Compound  System  Theory  Average nearest-neighbor distance [Å]  out-of-plane distance between the outermost atoms [Å]  a-axis length [Å]  Unit-cell parameter b [Å]  Average distance from the Sn site to its 8 nearest neighbors [Å]
HfSnSe10  2D sheet  LDA  2.520  5.361  3.559  12.55  2.850